orthorhombic CBrN in Pmmn, -1.6% biaxial strain in the (010) plane by PET-OMat-S+D3(BJ) (machine-learned potential) → volume 21.8 Å³ per atom
Ni4Pd3In3 in P2/m by r²SCAN → bulk modulus 133 GPa
trigonal RbCrS2O8 in P-3, +3.6% shear strain between [0001] and [1-100] by GGA-PBEsol → largest spin moment on one atom 2.766 μB, energy relative to the unstrained cell 1.228 meV/atom, shear stress 0.763 GPa
orthorhombic tungsten cobalt germanide (WCoGe) in Pnma by SevenNet-l3i5 (machine-learned potential) (remark: doubtful: it relaxed to a cell whose proportions differ from the given one's by over 8%; without LO-TO splitting) → top optical phonon 313 cm⁻¹
hexagonal platinum copper germanide (PtCu6Ge) in P-6m2 by SevenNet-l3i5 (machine-learned potential) → lowest optical phonon at the zone centre (negative if imaginary) 73.68 cm⁻¹
IrRh6In in P4/mmm, -1.5% uniaxial strain along [001] by GGA-PBEsol → reflectance at 589 nm 77.01 %, refractive index at 589 nm 2.411, extinction coefficient at 589 nm 5.506, refractive index at 193 nm 1.002, extinction coefficient at 193 nm 1.883
hexagonal zirconium nickel silicide (ZrNiSi) in P-62m by PET-OMat-S (machine-learned potential) → volume 15.1 Å³ per atom
orthorhombic HfNAt in Pmmn by vdW-DF2 → volume 27.2 Å³ per atom
tetragonal intermetallic Mn3Co4Ga in I4_1/amd by r²SCAN → spin polarisation near the Fermi level 31.43 %, largest spin moment on one atom 3.016 μB, energy relative to the P4/mmm order -4.193 meV/atom
ErB2C in Pmma by PET-OMat-S (machine-learned potential) → energy of formation -0.50 eV per atom
tetragonal YSbS in P4/nmm by HSE (remark: doubtful) → calculated band gap 0.27 eV
c-ZrO2 by r²SCAN → Poisson's ratio (Hill average) 0.304, longitudinal speed of sound in a polycrystal 8.141 km/s, transverse speed of sound in a polycrystal 4.318 km/s, elastic Debye temperature 646.3 K [experimental value: Poisson's ratio = 0.31 (cubic, 298 K); ZrO2 (phase not stated): longitudinal speed of sound = 7020 m/s (ceramic, sample density 5.70 g/cm3), transverse speed of sound = 3660 m/s (ceramic, sample density 5.70 g/cm3)]
tetragonal intermetallic CoGaAl in P4_2/mmc, +2% uniaxial strain along [001] by r²SCAN → volume 14.7 Å³ per atom
trigonal zinc nitride (Zn3N2) in P-3m1 by PET-OMAD-S (machine-learned potential) → volume 10.8 Å³ per atom
tetragonal ruthenium nickel silicide (RuNiSi) in P4/nmm by GGA-PBEsol → lowest optical phonon at the zone centre (negative if imaginary) 126.4 cm⁻¹
tetragonal Ba2GeO4 in I4/mmm by r²SCAN → volume 14.9 Å³ per atom
tetragonal intermetallic Ta2RuCo in P4/mmm, at 8 GPa by GGA-PBEsol → change in volume -2.914 %
Zr10MnW in P-1 by HSE12s → density of states within about 0.4 eV of the Fermi level 0.987 states/eV per atom
tetragonal intermetallic AlZr4In5 in P4/mmm by HSEsol → calculated band gap 0.00 eV
orthorhombic CAuClSe in Cmcm, -1% biaxial strain in the (010) plane by LDA → mean electron mass 0.96 electron masses
monoclinic intermetallic RhCo2Ni8 in C2/m by r²SCAN (remark: doubtful: it includes the strain energy of another functional's geometry) → energy of formation 0.00 eV per atom
tetragonal intermetallic CrPt4Cu3 in I4/mmm by r²SCAN → density of states within about 0.2 eV of the Fermi level 0.554 states/eV per atom, spin polarisation near the Fermi level 21.24 %, largest spin moment on one atom 2.981 μB
rhombohedral titanium bismuth scandium oxide (TiBi2ScO6) in R3, on the lattice of TiBi2FeO6 by r²SCAN → bulk modulus 128 GPa
monoclinic intermetallic NbPtAg3Pd in Pm, Amm2 order by SevenNet-0 (machine-learned potential) → volume 16.8 Å³ per atom